{"formula": "Hf2Si3C5", "sg": "#160", "xc": "MACE-MPA-0 (machine-learned potential)", "stiffness matrix element C11 [GPa]": 190.0, "stiffness matrix element C12 [GPa]": 77.92, "stiffness matrix element C13 [GPa]": 66.60, "stiffness matrix element C33 [GPa]": 233.2, "stiffness matrix element C44 [GPa]": -26.95}
{"formula": "cubic barium titanate", "sg": "#221", "case": "at 4 GPa", "measured": "BaTiO3 (cubic, Pm-3m) at ambient pressure: C11 = 214 GPa", "xc": "r2SCAN", "remark": "doubtful", "stiffness matrix element C11 [GPa]": 346.4}
{"formula": "NaAuSe", "sg": "#194", "xc": "r2SCAN", "remark": "doubtful: the cell is unstable against strain in DFT", "stiffness matrix element C11 [GPa]": 77.01, "stiffness matrix element C12 [GPa]": 117.8, "stiffness matrix element C13 [GPa]": 13.98, "stiffness matrix element C33 [GPa]": 34.36, "stiffness matrix element C44 [GPa]": 7.55}
{"formula": "Si3C2Sn", "sg": "#119", "xc": "PET-OMat-S (machine-learned potential)", "stiffness matrix element C11 [GPa]": 234.2, "stiffness matrix element C12 [GPa]": 20.97, "stiffness matrix element C13 [GPa]": 42.20, "stiffness matrix element C33 [GPa]": 145.2, "stiffness matrix element C44 [GPa]": -15.83}
{"formula": "TiWAl", "sg": "P-6m2", "xc": "PET-OMat-S (machine-learned potential)", "stiffness matrix element C11 [GPa]": 316.4, "stiffness matrix element C12 [GPa]": 103.9, "stiffness matrix element C13 [GPa]": 81.55, "stiffness matrix element C33 [GPa]": 372.5, "stiffness matrix element C44 [GPa]": -7.08}
{"formula": "MnCoNi", "sg": "#107", "xc": "SevenNet-l3i5 (machine-learned potential)", "remark": "not the ground state", "stiffness matrix element C11 [GPa]": 120.2, "stiffness matrix element C12 [GPa]": 153.7, "stiffness matrix element C13 [GPa]": 121.5, "stiffness matrix element C33 [GPa]": 215.3, "stiffness matrix element C44 [GPa]": 151.0}
{"formula": "body-centered cubic ruthenium", "xc": "MACE-MPA-0 (machine-learned potential)", "remark": "doubtful: the cell is unstable against strain in DFT", "stiffness matrix element C11 [GPa]": 16.37, "stiffness matrix element C12 [GPa]": 347.1, "stiffness matrix element C44 [GPa]": 150.7}
{"formula": "Sr2SiMnO6", "sg": "#164", "xc": "CHGNet 0.3.0 (machine-learned potential)", "remark": "not the ground state", "stiffness matrix element C11 [GPa]": 144.0, "stiffness matrix element C12 [GPa]": 57.62, "stiffness matrix element C13 [GPa]": 28.31, "stiffness matrix element C33 [GPa]": 278.3, "stiffness matrix element C44 [GPa]": -2.69}
{"formula": "CsCl-type nickel monosilicide", "xc": "SevenNet-l3i5 (machine-learned potential)", "stiffness matrix element C11 [GPa]": 160.6, "stiffness matrix element C12 [GPa]": 205.8, "stiffness matrix element C44 [GPa]": 41.35}
{"formula": "KPO3", "sg": "R3m", "case": "at 2 GPa", "xc": "PBEsol", "stiffness matrix element C11 [GPa]": 61.90, "stiffness matrix element C12 [GPa]": 18.81, "stiffness matrix element C13 [GPa]": 10.66, "stiffness matrix element C33 [GPa]": 30.64, "stiffness matrix element C44 [GPa]": 6.13}
{"formula": "Mn2SbCl", "sg": "#156", "xc": "MACE-MPA-0 (machine-learned potential)", "remark": "doubtful: it relaxed to a cell whose proportions differ from the given one's by over 8%", "stiffness matrix element C11 [GPa]": 8.06, "stiffness matrix element C12 [GPa]": 45.28, "stiffness matrix element C13 [GPa]": 23.80, "stiffness matrix element C33 [GPa]": 44.71, "stiffness matrix element C44 [GPa]": 9.58}
{"formula": "TaVN2", "sg": "#156", "xc": "SevenNet-0 (machine-learned potential)", "stiffness matrix element C11 [GPa]": 188.5, "stiffness matrix element C12 [GPa]": 262.1, "stiffness matrix element C13 [GPa]": 183.5, "stiffness matrix element C33 [GPa]": 503.2, "stiffness matrix element C44 [GPa]": 18.44}
{"formula": "SnZnSSe", "sg": "#160", "xc": "PBEsol", "remark": "doubtful: the cell is unstable against strain in DFT", "stiffness matrix element C11 [GPa]": 68.19, "stiffness matrix element C12 [GPa]": 45.43, "stiffness matrix element C13 [GPa]": 4.41, "stiffness matrix element C33 [GPa]": 8.01, "stiffness matrix element C44 [GPa]": -2.59}
{"formula": "DyPtBi", "sg": "#216", "xc": "PBE", "stiffness matrix element C11 [GPa]": 116.2, "stiffness matrix element C12 [GPa]": 55.14, "stiffness matrix element C44 [GPa]": 29.81, "Hill-averaged Poisson ratio": 0.324, "longitudinal sound velocity v_l (polycrystalline) [km s⁻¹]": 3.093, "transverse sound velocity v_t of the polycrystalline aggregate [km s⁻¹]": 1.578}
{"formula": "Sc2S2Se", "sg": "#119", "xc": "LDA", "remark": "doubtful: the cell is unstable against strain in DFT", "stiffness matrix element C11 [GPa]": 108.1, "stiffness matrix element C12 [GPa]": 44.46, "stiffness matrix element C13 [GPa]": 54.16, "stiffness matrix element C33 [GPa]": 168.6, "stiffness matrix element C44 [GPa]": -78.85}
{"formula": "HfZr2SiO8", "sg": "#82", "xc": "MACE-MPA-0 (machine-learned potential)", "stiffness matrix element C11 [GPa]": 318.3, "stiffness matrix element C12 [GPa]": 224.2, "stiffness matrix element C13 [GPa]": 125.1, "stiffness matrix element C33 [GPa]": 302.6, "stiffness matrix element C44 [GPa]": -1.45}
{"formula": "wurtzite copper hydride", "xc": "PBEsol", "remark": "doubtful", "stiffness matrix element C11 [GPa]": 170.9, "stiffness matrix element C12 [GPa]": 105.1, "stiffness matrix element C13 [GPa]": 104.7, "stiffness matrix element C33 [GPa]": 170.3}
{"formula": "Li2PbSnTe4", "sg": "#82", "xc": "PBEsol", "stiffness matrix element C11 [GPa]": 22.73, "stiffness matrix element C12 [GPa]": 18.09, "stiffness matrix element C13 [GPa]": 18.47, "stiffness matrix element C33 [GPa]": 28.35, "stiffness matrix element C44 [GPa]": -10.78}
{"formula": "WCoSi2", "sg": "#123", "xc": "MACE-MPA-0 (machine-learned potential)", "stiffness matrix element C11 [GPa]": 183.7, "stiffness matrix element C12 [GPa]": 209.8, "stiffness matrix element C13 [GPa]": 214.1, "stiffness matrix element C33 [GPa]": 435.6, "stiffness matrix element C44 [GPa]": 69.24}
{"formula": "SnZn3O4", "sg": "P3m1", "xc": "PBEsol", "remark": "doubtful: the cell is unstable against strain in DFT", "stiffness matrix element C11 [GPa]": 116.2, "stiffness matrix element C12 [GPa]": 124.2, "stiffness matrix element C13 [GPa]": 77.27, "stiffness matrix element C33 [GPa]": 189.4, "stiffness matrix element C44 [GPa]": -556.9}
{"formula": "Pb3Mg3Sb2WO14", "sg": "#150", "xc": "CHGNet 0.3.0 (machine-learned potential)", "stiffness matrix element C11 [GPa]": 87.92, "stiffness matrix element C12 [GPa]": 56.72, "stiffness matrix element C13 [GPa]": 49.38, "stiffness matrix element C33 [GPa]": 88.96, "stiffness matrix element C44 [GPa]": 9.23}
{"formula": "InAu2Sb", "sg": "#187", "xc": "SevenNet-0 (machine-learned potential)", "stiffness matrix element C11 [GPa]": 65.63, "stiffness matrix element C12 [GPa]": 65.04, "stiffness matrix element C13 [GPa]": 61.11, "stiffness matrix element C33 [GPa]": 90.81, "stiffness matrix element C44 [GPa]": 7.01}
{"formula": "TiVCSn", "sg": "#156", "xc": "PET-OMat-S (machine-learned potential)", "stiffness matrix element C11 [GPa]": 125.7, "stiffness matrix element C12 [GPa]": 84.24, "stiffness matrix element C13 [GPa]": 63.85, "stiffness matrix element C33 [GPa]": 224.4, "stiffness matrix element C44 [GPa]": -60.44}
{"formula": "AgYO2", "sg": "#166", "xc": "PBEsol", "remark": "doubtful: the cell is unstable against strain in DFT", "stiffness matrix element C11 [GPa]": 240.8, "stiffness matrix element C12 [GPa]": 105.5, "stiffness matrix element C13 [GPa]": 80.69, "stiffness matrix element C33 [GPa]": 125.1, "stiffness matrix element C44 [GPa]": 2.83}
{"formula": "TaNb", "sg": "P4/nmm", "xc": "MACE-MPA-0 (machine-learned potential)", "stiffness matrix element C11 [GPa]": 232.9, "stiffness matrix element C12 [GPa]": 149.8, "stiffness matrix element C13 [GPa]": 152.5, "stiffness matrix element C33 [GPa]": 240.0, "stiffness matrix element C44 [GPa]": -3.34}
{"formula": "gold", "sg": "#139", "xc": "SevenNet-0 (machine-learned potential)", "stiffness matrix element C11 [GPa]": 109.9, "stiffness matrix element C12 [GPa]": 124.9, "stiffness matrix element C13 [GPa]": 126.0, "stiffness matrix element C33 [GPa]": 189.6, "stiffness matrix element C44 [GPa]": 18.60}
{"formula": "SnZnO2", "sg": "P4mm", "xc": "PBE+D3(BJ)", "remark": "doubtful: the cell is unstable against strain in DFT", "stiffness matrix element C11 [GPa]": 90.74, "stiffness matrix element C12 [GPa]": 83.96, "stiffness matrix element C13 [GPa]": 9.59, "stiffness matrix element C33 [GPa]": 20.30, "stiffness matrix element C44 [GPa]": -5.15}
{"formula": "lanthanum scandate", "sg": "#156", "xc": "MACE-MPA-0 (machine-learned potential)", "remark": "doubtful: the cell is unstable against strain in DFT", "stiffness matrix element C11 [GPa]": 152.1, "stiffness matrix element C12 [GPa]": 132.8, "stiffness matrix element C13 [GPa]": 61.98, "stiffness matrix element C33 [GPa]": 117.4, "stiffness matrix element C44 [GPa]": 45.23}
{"formula": "fcc platinum", "measured": "C11 = 358 GPa (fcc), C12 = 250.7 GPa (fcc, 298 K), C44 = 76.5 GPa (fcc)", "xc": "GFN1-xTB (tight binding)", "stiffness matrix element C11 [GPa]": 198.0, "stiffness matrix element C12 [GPa]": 188.0, "stiffness matrix element C44 [GPa]": -15.75}
{"formula": "Li2AgAl", "sg": "Fm-3m", "case": "on the lattice of Li2AgSn", "xc": "PET-MAD-S 1.6 (machine-learned potential)", "stiffness matrix element C11 [GPa]": 22.47, "stiffness matrix element C12 [GPa]": 22.47, "stiffness matrix element C44 [GPa]": 36.09}
{"formula": "NiSi2", "sg": "Fm-3m", "xc": "GFN1-xTB (tight binding)", "stiffness matrix element C11 [GPa]": 95.96, "stiffness matrix element C12 [GPa]": 97.46, "stiffness matrix element C44 [GPa]": 17.49}
{"formula": "CdAg2Ge", "sg": "Fm-3m", "xc": "SevenNet-l3i5 (machine-learned potential)", "stiffness matrix element C11 [GPa]": 74.34, "stiffness matrix element C12 [GPa]": 82.29, "stiffness matrix element C44 [GPa]": 6.59}